DFT results

- Ti2MoCo2IrSi3 (Pm): TM (remark: doubtful: it includes the strain energy of another functional's geometry) enthalpy of mixing ΔH_mix from the Amm2 end members Ti2MoCo3Si3 and Ti2MoIr3Si3 -0.633 meV/atom